Simulation summary

Ti3Ta2NbMo3Al3 (Cmm2)
functional: TPSS
remark: doubtful: it includes the strain energy of another functional's geometry
formation energy: -0.28 eV/atom

ZrNbAlC (P-3m1)
functional: DFT (r2SCAN)
formation energy: -0.68 eV/atom

Ga3BP3Sb (Amm2)
functional: DFT (r2SCAN)
formation energy: -0.07 eV/atom

MgTiRhTl (F-43m)
functional: MS1
formation energy: -0.28 eV/atom